DFT results

| compound | case | method | remark | tr(ε∞)/3 |
|---|---|---|---|---|
| Gd,Si-codoped t-Hf0.5Zr0.5O2 (P42/nmc) with 12.5% Gd and 6.25% Si on the cation sublattice and 3.12% of O sites vacant for charge compensation | zero pressure, one Hf13Zr13Gd4Si2O62 SQS | DFT (PBEsol) | not checked against measurements; the tetragonal cell is distorted, and is tetragonal only on average | 5.12 |
| polar orthorhombic (Pca21) Hf0.25Zr0.75O2 with Al on 12.5% of the cation sites and compensating vacancies on 3.12% of the O sites | stress-free, one quasi-random Zr21Hf7Al4O62 cell | r²SCAN+rVV10 | not checked against measurements; a more distorted form of the stress-free polar phase is lower | 4.73 |
| P21/c monoclinic phase of Hf0.25Zr0.75O2 with Sc dopants at 12.5% of cation sites and charge-neutralizing O vacancies at 3.12% of sites | zero pressure, one Zr21Hf7Sc4O62 SQS | r²SCAN+rVV10 | not checked against measurements | 4.70 |
| tetragonal (P42/nmc) ZrO2 with Na on 6.25% of the cation sites and compensating vacancies on 4.69% of the O sites | stress-free, one quasi-random Zr30Na2O61 cell | DFT (PBEsol) | not checked against measurements | 5.35 |
| polar orthorhombic (Pca21) Hf0.75Zr0.25O2 with Gd on 6.25% of the cation sites and compensating vacancies on 1.56% of the O sites | zero pressure, one Hf23Zr7Gd2O63 SQS | DFT-LDA | not checked against measurements | 5.18 |
| La/W co-doped tetragonal HfO2 (P42/nmc) with 6.25% La and 3.12% W on the cation sites | zero pressure, one Hf29La2WO64 SQS | DFT (PBEsol) | not checked against measurements; the tetragonal cell is distorted, and is tetragonal only on average | 5.20 |
| P42/nmc tetragonal ZrO2:(V,N), V on 3.12% of cation sites, N on 1.56% of anion sites | zero pressure, one Zr31VO63N SQS | DFT-LDA | not checked against measurements | 5.72 |
| P21/c monoclinic phase of Hf0.5Zr0.5O2 with Eu dopants at 12.5% of cation sites and charge-neutralizing O vacancies at 3.12% of sites | zero pressure, one Hf14Zr14Eu4O62 SQS | r²SCAN+rVV10 | not checked against measurements | 4.62 |
| P21/c monoclinic ZrO2 with cation-site Al (6.25%) and anion-site Cl (3.12%) | zero pressure, one Zr30Al2O62Cl2 SQS | r2SCAN meta-GGA | not checked against measurements | 4.77 |
| tetragonal (P42/nmc) HfO2 with Sn on 6.25% of the cation sites | clamped to the polar phase's (001) plane at 0% biaxial strain, in its own lowest orientation, one quasi-random Hf30Sn2O64 cell | DFT-LDA | not checked against measurements; the tetragonal cell is distorted, and is tetragonal only on average | 5.12 |
| tetragonal (P42/nmc) Hf0.5Zr0.5O2 with Mg on 6.25% of the cation sites and Ta on 12.5% of the cation sites | stress-free, one quasi-random Hf13Zr13Ta4Mg2O64 cell | r2SCAN meta-GGA | not checked against measurements; the tetragonal cell is distorted, and is tetragonal only on average | 4.89 |
| Al/P co-substituted Pca2₁ Hf0.5Zr0.5O2 (Al on 6.25% of cation sites, P on 6.25% of cation sites) | zero pressure, one Hf14Zr14Al2P2O64 SQS | HSE06 hybrid DFT | not checked against measurements | 4.33 |
| tetragonal (P42/nmc) HfO2 with C on 3.12% of the anion sites and compensating vacancies on 3.12% of the O sites | stress-free, Hf32C2O60 cell | DFT-LDA | not checked against measurements; the tetragonal cell is distorted, and is tetragonal only on average | 5.47 |
| La,Y-codoped t-Hf0.5Zr0.5O2 (P42/nmc) with 6.25% La and 6.25% Y on the cation sublattice and 3.12% of O sites vacant for charge compensation | zero pressure, one Hf14Zr14La2Y2O62 SQS | r²SCAN+rVV10 | not checked against measurements | 4.83 |
| P42/nmc tetragonal HfO2:(La,H), La on 6.25% of cation sites, H on 3.12% of anion sites | zero pressure, one Hf30La2O62H2 SQS | r2SCAN meta-GGA | not checked against measurements; the tetragonal cell is distorted, and is tetragonal only on average | 4.74 |
| tetragonal (P42/nmc) ZrO2 with La on 12.5% of the cation sites and Mo on 6.25% of the cation sites | stress-free, one quasi-random Zr26La4Mo2O64 cell | r2SCAN meta-GGA | not checked against measurements; the tetragonal cell is distorted, and is tetragonal only on average | 5.03 |
| tetragonal (P42/nmc) phase of ZrO2 doped with Eu on 12.5% of cation sites, with 3.12% of the O sites vacant for charge compensation | zero pressure, one Zr28Eu4O62 SQS | HSE06 hybrid DFT | not checked against measurements; the tetragonal cell is distorted, and is tetragonal only on average; the cell is held, and may deform if free | 4.61 |
| monoclinic (P21/c) HfO2 with Y on 6.25% of the cation sites and H on 3.12% of the anion sites | stress-free, one quasi-random Hf30Y2O62H2 cell | DFT-LDA | not checked against measurements | 4.94 |
| P21/c monoclinic phase of Hf0.5Zr0.5O2 with Ho dopants at 12.5% of cation sites and charge-neutralizing O vacancies at 3.12% of sites | zero pressure, one Hf14Zr14Ho4O62 SQS | r²SCAN+rVV10 | not checked against measurements | 4.60 |
| nitrogen- and hydrogen-codoped monoclinic ZrO2, space group P21/c, with N on 1.56% and H on 1.56% of anion sites | no external stress, supercell composition Zr32O62NH | DFT-LDA | not checked against measurements | 5.36 |
| polar orthorhombic (Pca21) HfO2 with La on 12.5% of the cation sites and compensating vacancies on 3.12% of the O sites, with the dopants filling adjacent cation planes in turn, normal to the polar phase's a axis | stress-free, Hf28La4O62 cell | DFT-LDA | not checked against measurements | 5.08 |
| P21/c monoclinic ZrO2 with cation-site Sc (6.25%) and anion-site Cl (3.12%) | zero pressure, one Zr30Sc2O62Cl2 SQS | r2SCAN meta-GGA | not checked against measurements | 4.92 |
| Al,Y-codoped polar orthorhombic (Pca2_1) HfO2 with Al on 3.12% and Y on 3.12% of the cation sites and compensating vacancies on 1.56% of the O sites | zero pressure, one Hf30AlYO63 SQS | r2SCAN meta-GGA | not checked against measurements | 4.60 |
| m-phase HfO2 (P21/c) containing barium at 6.25% and tungsten at 6.25% of all cations | zero pressure, one Hf28Ba2W2O64 SQS | DFT-LDA | not checked against measurements | 5.19 |